First-principles data

[DD-PBE0 on HSE06 geometries] elemental silicon, carbon interstitial paired with the oxygen interstitial, charge +1, spin 1/2, about Cs symmetry, nucleus: Si with 4 Si at 2.33 to 2.36 Å, 5.15 Å from the atom with the most spin, mean of 2 alike (remark: sensitive to the k-mesh): Voronoi atomic spin population ρ = 0.016 electrons